Task: estimate the r²SCAN result for Hf4Co2NiPt [Pm] (1 + 1 superlattice).
Answer: average distance from Ni to its 9 nearest neighbors 2.680 Å and average distance from Pt to its 9 nearest neighbors 2.732 Å